Computed values

According to HSE06, K₄Y₃ScSe₈ [R-3m, rhombohedral] has a computed band gap including spin-orbit coupling of 2.43 eV.